r²SCAN gives Ag₃HfF₇ [Cm] (+2.4% [100] uniaxial strain) a CBM effective mass of 0.65 m0.
HSE06+D3 predicts that urea (CH₄N₂O) (at a pressure of 4 GPa) has a CBM effective mass of 0.78 m0.
rVV10 predicts that C4Cl6Ge2O4Ru [P21/c] (at 2 GPa) has a CBM effective mass of 3.33 m0.
r²SCAN predicts that N [Immm] (at a pressure of 6 GPa) has a CBM effective mass of 1.31 m0.
HISS predicts that Sr₂AsF [R3̄m] has a CBM effective mass of 0.34 m0.
HSE06+D3 gives OsO4 [I-42m] (at 2 GPa) a CBM effective mass of 1.68 m0.
r2SCAN+D3(BJ) gives Bi2In2Sb2Se9 [C2/m] a CBM effective mass of 0.20 m0.
r²SCAN gives CuTaF₆ [P4₂/mcm] a CBM effective mass of 2.76 m0.
GGA-PBEsol predicts that Cu6SnMoS8 [F-43m] has a CBM effective mass of 0.15 m0.
r2SCAN+D3(BJ) predicts that C₇H₆N₄Te₃ [P1̄] has a CBM effective mass of 1.06 m0.
r2SCAN+D3(BJ) gives C₆H₂Br₂N₂O [P2₁2₁2₁] a CBM effective mass of 4.24 m0.
SCAN+rVV10 predicts that Pb₅CdSeTe₅ [P3m1] (-2.4% biaxial strain parallel to (0001)) has a CBM effective mass of 0.19 m0.
GGA-PBEsol predicts that ZnAl2SnN4 [I-42m] has a CBM effective mass of 0.20 m0.
HSE predicts that CsMgIrCl₆ [P312] (remark: doubtful) has a CBM effective mass of 4.37 m0.
rVV10 predicts that C₆H₁₀F₆N₂Si [P2/c] (at a pressure of 2 GPa) has a CBM effective mass of 2.05 m0.
HSE predicts that LaScO₃ [P2/c] has a CBM effective mass of 1.20 m0.
BLYP predicts that Cd₂Pb₂SeTe₃ [Amm2] has a CBM effective mass of 0.27 m0.
GGA-PBEsol gives NaIBr [Cm] (remark: doubtful) a CBM effective mass of 0.28 m0.
LDA predicts that Ca₄PdO₆ [R3̄c] has a CBM effective mass of 1.69 m0.
r²SCAN gives Mg3Y2O6 [R3m] (remark: doubtful) a CBM effective mass of 0.69 m0.
GGA-PBEsol predicts that Rb₂GeClBr₅ [I4mm] (+2.4% biaxial (001) strain at constant perpendicular cell length) has a CBM effective mass of 0.37 m0.
r2SCAN+rVV10 predicts that NaSeO₄ [P1̄] has a CBM effective mass of 0.98 m0.
HSE06+D3 predicts that CTe₂ [Pa3̄] has a CBM effective mass of 1.74 m0.
r²SCAN gives Bi2WO6 [Aea2] (-1% biaxial strain in the (100) plane) (remark: doubtful) a CBM effective mass of 1.93 m0.
r2SCAN+rVV10 predicts that C₆H₃Cl₃ [C2/c] (at a pressure of 1 GPa) has a CBM effective mass of 2.83 m0.
r2SCAN+D3(BJ)-ATM gives C₁₄H₄S₁₂ [P1̄] (+1.2% biaxial strain parallel to (010)) a CBM effective mass of 2.62 m0.
rev-vdW-DF2 gives SrPbSCl2 [P2/m] (on the lattice of SrCaSCl2) a CBM effective mass of 0.51 m0.
MS0 predicts that Cd3ZnS2Te2 [R3m] has a CBM effective mass of 0.11 m0.
r2SCAN+rVV10 gives C₂H₅N₃O₃ [Cc] (at a pressure of 2 GPa) a CBM effective mass of 2.24 m0.
HSE06+D3(BJ) gives alpha-tetrathiafulvalene (C₆H₄S₄) (remark: doubtful) a CBM effective mass of 1.30 m0.
HSE12 gives Rb₂LiAlH₆ [Fm3̄m] a CBM effective mass of 0.44 m0.
r²SCAN gives InAs₂Al₂P₅ [C222₁] (remark: doubtful) a CBM effective mass of 0.11 m0.